HSE gives Co on Al's site in wurtzite AlN (space group P63mc) (charge +1, spin 5/2, about C3v symmetry, nucleus: Co with 4 N at 1.90 Å, part of the defect and with the most spin) (remark: transition-metal guests' couplings missed their lab check; the orbital term is left out, and may be large) an isotropic hyperfine coupling constant of ⁵⁹Co of -140 MHz and a b(⁵⁹Co) (defined by A∥ = a + 2b) of 0.84 MHz.
HSE gives Co substituting for Hf in hafnium orthosilicate (HfSiO₄) (space group I4₁/amd) (charge -3, spin 1, about C2v symmetry, nucleus: Co with 6 O at 2.15 to 2.28 Å, part of the defect and with the most spin) (remark: transition-metal guests' couplings missed their lab check; the orbital term is left out, and may be large) an isotropic hyperfine coupling constant of ⁵⁹Co of -198 MHz and a b(⁵⁹Co) (defined by A∥ = a + 2b) of 17.1 MHz.
PBEsol on HSE06 geometries predicts that Co substituting for Hf in hafnium zirconate (HfZrO₄) (space group Pc) (polar orthorhombic phase, Hf and Zr in alternate (001) planes, charge -3, spin 1, about C1 symmetry, nucleus: Co with 3 O at 2.02 to 2.09 Å, part of the defect and with the most spin) (remark: transition-metal guests' couplings missed their lab check; the orbital term is left out, and may be large) has an isotropic hyperfine coupling constant of ⁵⁹Co of -184 MHz and a b(⁵⁹Co) (defined by A∥ = a + 2b) of 25.7 MHz.